DFT results

CsCl-type TiOs, (110) slab; RPBE (remark: on (110), nearest to Ti); transition-state energy for splitting O2 in RPBE: -0.02 eV